First-principles data

r2SCAN gives P substituting for Al at the Σ9 (221)[11̄0] symmetric tilt grain boundary in CsCl-type NiAl (solute at its minimum-energy site, area per solute 0.74 nm²) a d_min(P-Ni) at the P solute of 2.21 Å, a d_min(P-Al) at the P solute of 2.56 Å, a net Bader charge of the P solute of -0.85 e and a V_Vor(P solute) of 11.9 Å3.